Computed values

We ran DFT-LDA on polar orthorhombic (Pca21) ZrO2 with Mg on 3.12% of the cation sites and compensating vacancies on 1.56% of the O sites ((111) film at +2% biaxial strain, one quasi-random Zr31MgO63 cell, single domain, axis 1 the long one and 3 along the polarization as counted from fluorite) (remark: not checked against measurements) and found that its piezoelectric constant e33 is -1.17 C/m², its piezoelectric constant e31 is -0.79 C/m², its piezoelectric constant e32 is -1.65 C/m², its piezoelectric constant e15 is -0.09 C/m² and its piezoelectric constant e24 is 1.09 C/m².

When wurtzite AlN with Mg on 12.5% of the cation sites and Zr on 12.5% of the cation sites (stress-free, one quasi-random Al36Mg6Zr6N48 cell, single domain) is calculated with r2SCAN+rVV10 (remark: not checked against measurements), the piezoelectric constant e33 is 2.44 C/m², the piezoelectric constant e31 is -0.76 C/m², the piezoelectric constant e15 is -0.28 C/m² and the piezoelectric constant e31,f of a clamped film is -1.94 C/m².

When polar orthorhombic (Pca21) Hf0.5Zr0.5O2 with Ti on 6.25% of the cation sites (stress-free, one quasi-random Hf15Zr15Ti2O64 cell, single domain, axis 1 the long one and 3 along the polarization as counted from fluorite) is calculated with GGA-PBEsol (remark: not checked against measurements), the piezoelectric constant e33 is -1.67 C/m², the piezoelectric constant e31 is -2.27 C/m², the piezoelectric constant e32 is -1.94 C/m², the piezoelectric constant e15 is -0.42 C/m² and the piezoelectric constant e24 is 0.73 C/m².

We ran GGA-PBEsol on wurtzite Al0.75Sc0.25N with Y on 16.7% of the cation sites ((0001) film at +2% biaxial strain, one quasi-random Al28Sc12Y8N48 cell, single domain) (remark: not checked against measurements) and found that its piezoelectric constant e33 is 3.42 C/m², its piezoelectric constant e31 is -0.77 C/m², its piezoelectric constant e15 is -0.17 C/m² and its piezoelectric constant e31,f of a clamped film is -3.72 C/m².

When tellurium-doped HfO2 in the polar Pca2_1 phase, Te on 12.5% of cation sites (cell and ions relaxed to zero stress, single Hf28Te4O64 SQS cell, single-domain state, 1 along the long axis, 3 along P measured from the fluorite phase) is calculated with GGA-PBEsol (remark: not checked against measurements; functionals disagree widely), the piezoelectric constant e33 is -0.83 C/m².

We ran GGA-PBEsol on wurtzite GaN with Sc on 33.3% of the cation sites ((0001) film at -3% biaxial strain, one quasi-random Ga32Sc16N48 cell, single domain) (remark: not checked against measurements) and found that its piezoelectric constant e33 is 0.76 C/m², its piezoelectric constant e31 is -0.65 C/m², its piezoelectric constant e15 is -0.45 C/m² and its piezoelectric constant e31,f of a clamped film is -0.98 C/m².

We ran DFT-LDA on the polar Pca2₁ phase of Hf0.5Zr0.5O2 with 12.5 cat.% La and compensating vacancies on 3.12% of O sites ((001) thin film under +2% epitaxial strain, equal biaxial, one Hf14Zr14La4O62 SQS supercell, single-domain, Cartesian 1 along the longest lattice vector of the polar cell, 3 along +P with fluorite as the zero of polarization) (remark: not checked against measurements; the polar phase is strongly distorted) and found that its piezoelectric constant e33 is -1.23 C/m², its piezoelectric constant e31 is -1.26 C/m², its piezoelectric constant e32 is -1.54 C/m², its piezoelectric constant e15 is -0.10 C/m² and its piezoelectric constant e24 is 0.58 C/m².

We ran GGA-PBEsol on Pca2_1 HfO2:(Gd,Si) with 12.5% Gd and 6.25% Si on the cation sublattice and 3.12% charge-compensating V_O on the O sublattice (cell and ions relaxed to zero stress, single Hf26Gd4Si2O62 SQS cell, single-domain state, 1 along the long axis, 3 along P measured from the fluorite phase) (remark: not checked against measurements; the polar phase is strongly distorted; functionals disagree widely) and found that its piezoelectric constant e33 is -7.16 C/m².

We ran DFT-LDA on cation-substituted wurtzite AlN with 12.5 Mg and 12.5 Zr atoms per 100 cation sites and the dopants filling neighboring c-plane layers one at a time (variable-cell relaxation to zero stress, Al36Mg6Zr6N48 supercell, single-domain state) (remark: not checked against measurements) and found that its piezoelectric constant e33 is 1.46 C/m², its piezoelectric constant e31 is -0.53 C/m², its piezoelectric constant e15 is -0.50 C/m² and its piezoelectric constant e31,f of a clamped film is -1.09 C/m².

When the polar o-phase of HfO2 (Pca2₁) (biaxially strained (0%) (111) film, monodomain state, direction 1 the long axis and direction 3 the polar axis, with P measured from fluorite) is calculated with r2SCAN+rVV10 (remark: not checked against measurements), the piezoelectric constant e33 is -1.40 C/m², the piezoelectric constant e31 is -1.56 C/m², the piezoelectric constant e32 is -1.44 C/m², the piezoelectric constant e15 is -0.23 C/m² and the piezoelectric constant e24 is 0.64 C/m².

When Pca2_1 Hf0.5Zr0.5O2:(La,Al) with 6.25% La and 6.25% Al on the cation sublattice and 3.12% charge-compensating V_O on the O sublattice (cell and ions relaxed to zero stress, single Hf14Zr14La2Al2O62 SQS cell, single-domain state, 1 along the long axis, 3 along P measured from the fluorite phase) is calculated with GGA-PBEsol (remark: not checked against measurements; the polar phase is strongly distorted), the piezoelectric constant e33 is -1.55 C/m², the piezoelectric constant e31 is -0.31 C/m², the piezoelectric constant e32 is -1.83 C/m², the piezoelectric constant e15 is -0.08 C/m² and the piezoelectric constant e24 is 0.88 C/m².

We ran HSE on polar orthorhombic (Pca21) ZrO2 with Ce on 25% of the cation sites (stress-free, one quasi-random Zr24Ce8O64 cell, single domain, axis 1 the long one and 3 along the polarization as counted from fluorite) (remark: not checked against measurements; the polar phase is strongly distorted; functionals disagree widely) and found that its piezoelectric constant e33 is -0.56 C/m².

When hexagonal wurtzite Zn0.67Mg0.33O with 8.33% anion-site Se doping (zero pressure, one Zn32Mg16O44Se4 SQS, single-domain state) is calculated with r2SCAN+rVV10 (remark: not checked against measurements), the piezoelectric constant e33 is 1.38 C/m², the piezoelectric constant e31 is -0.58 C/m², the piezoelectric constant e15 is -0.46 C/m² and the piezoelectric constant e31,f of a clamped film is -1.29 C/m².

When wurtzite-type AlN doped with zinc on 2.08% of the cation sites and oxygen on 2.08% of the anion sites (zero pressure, one Al47ZnN47O SQS, single-domain state) is calculated with GGA-PBEsol (remark: not checked against measurements), the piezoelectric constant e33 is 1.57 C/m², the piezoelectric constant e31 is -0.62 C/m², the piezoelectric constant e15 is -0.34 C/m² and the piezoelectric constant e31,f of a clamped film is -1.10 C/m².

We ran GGA-PBEsol on wurtzite-structure AlN (biaxially strained (-3%) (0001) film, monodomain state) (remark: not checked against measurements) and found that its piezoelectric constant e33 is 1.08 C/m², its piezoelectric constant e31 is -0.80 C/m², its piezoelectric constant e15 is -0.56 C/m² and its piezoelectric constant e31,f of a clamped film is -1.07 C/m².

We ran r²SCAN on wurtzite ZnO containing 16.7 at.% calcium relative to total cations (zero pressure, one Zn40Ca8O48 SQS, single-domain state) (remark: not checked against measurements) and found that its piezoelectric constant e33 is 1.57 C/m², its piezoelectric constant e31 is -0.64 C/m², its piezoelectric constant e15 is -0.45 C/m² and its piezoelectric constant e31,f of a clamped film is -1.70 C/m².

We ran r²SCAN on polar orthorhombic (Pca21) ZrO2 with Si on 6.25% of the cation sites ((001) film at -2% biaxial strain, one quasi-random Zr30Si2O64 cell, single domain, axis 1 the long one and 3 along the polarization as counted from fluorite) (remark: not checked against measurements; functionals disagree widely) and found that its piezoelectric constant e33 is -1.01 C/m².

When Pca2₁ ZrO2 with In on 6.25% and Nb on 6.25% of the cation sites (cell and ions relaxed to zero stress, single Zr28In2Nb2O64 SQS cell, single-domain state, 1 along the long axis, 3 along P measured from the fluorite phase) is calculated with GGA-PBEsol (remark: not checked against measurements), the piezoelectric constant e33 is -1.61 C/m², the piezoelectric constant e31 is -1.99 C/m², the piezoelectric constant e32 is -1.83 C/m², the piezoelectric constant e15 is -0.29 C/m² and the piezoelectric constant e24 is 0.80 C/m².

We ran GGA-PBEsol on polar orthorhombic (Pca21) Hf0.5Zr0.5O2 with Be on 3.12% of the cation sites and compensating vacancies on 1.56% of the O sites ((111) film at +2% biaxial strain, one quasi-random Zr16Hf15BeO63 cell, single domain, axis 1 the long one and 3 along the polarization as counted from fluorite) (remark: not checked against measurements) and found that its piezoelectric constant e33 is -1.03 C/m², its piezoelectric constant e31 is -1.61 C/m², its piezoelectric constant e32 is -1.52 C/m², its piezoelectric constant e15 is -0.10 C/m² and its piezoelectric constant e24 is 0.95 C/m².

When wurtzite ZnO co-doped with Na (4.17% of cation sites) and In (4.17% of cation sites) (zero pressure, one Zn44Na2In2O48 SQS, single-domain state) is calculated with r²SCAN (remark: not checked against measurements), the piezoelectric constant e33 is 1.35 C/m², the piezoelectric constant e31 is -0.63 C/m², the piezoelectric constant e15 is -0.49 C/m² and the piezoelectric constant e31,f of a clamped film is -1.37 C/m².

When tin-doped HfO2 in the polar Pca2_1 phase, Sn on 18.8% of cation sites (cell and ions relaxed to zero stress, single Hf26Sn6O64 SQS cell, single-domain state, 1 along the long axis, 3 along P measured from the fluorite phase) is calculated with DFT-LDA (remark: not checked against measurements), the piezoelectric constant e33 is -2.01 C/m², the piezoelectric constant e31 is -2.39 C/m², the piezoelectric constant e32 is -1.62 C/m², the piezoelectric constant e15 is -0.35 C/m² and the piezoelectric constant e24 is 0.45 C/m².

We ran GGA-PBEsol on wurtzite AlN containing 4.17 at.% boron relative to total cations ((0001) monodomain film, in-plane biaxial strain +2%, a single quasi-random Al46B2N48 configuration) (remark: not checked against measurements) and found that its piezoelectric constant e33 is 2.00 C/m², its piezoelectric constant e31 is -0.52 C/m², its piezoelectric constant e15 is -0.16 C/m² and its piezoelectric constant e31,f of a clamped film is -1.23 C/m².

When wurtzite ZnO with Ca on 8.33% of the cation sites ((0001) film at +3% biaxial strain, one quasi-random Zn44Ca4O48 cell, single domain) is calculated with r²SCAN (remark: not checked against measurements), the piezoelectric constant e33 is 1.93 C/m², the piezoelectric constant e31 is -0.38 C/m², the piezoelectric constant e15 is -0.34 C/m² and the piezoelectric constant e31,f of a clamped film is -1.74 C/m².

We ran HSE on wurtzite GaN containing 25 at.% ytterbium relative to total cations (zero pressure, one Ga36Yb12N48 SQS, single-domain state) (remark: not checked against measurements) and found that its piezoelectric constant e33 is 1.55 C/m², its piezoelectric constant e31 is -0.56 C/m², its piezoelectric constant e15 is -0.29 C/m² and its piezoelectric constant e31,f of a clamped film is -1.27 C/m².